First-principles data

* Mg2CdZn2S5 (R3m): PET-OMat-S (machine-learned potential) bulk modulus 59 GPa
* AlAu₂Cu₉ (P3̄m1, no. 164): HSE06 bulk modulus 132 GPa
* In₂P₂S₂Te₅Se (P1, no. 1): PBEsol bulk modulus 20 GPa
* V₃Zn (P4/mmm, no. 123): PET-OMat-S (machine-learned potential) bulk modulus 149 GPa
* Sr₂Cu₂In (Immm, no. 71): r2SCAN bulk modulus 42 GPa
* TiWMoSi₆ (Fmm2, no. 42): PBEsol bulk modulus 199 GPa
* Na₂SiGeH₆ (Pm, no. 6): MACE-MPA-0+D3(BJ) (machine-learned potential) bulk modulus 20 GPa
* LaYAl₂ (P4/mmm, no. 123): HISS bulk modulus 60 GPa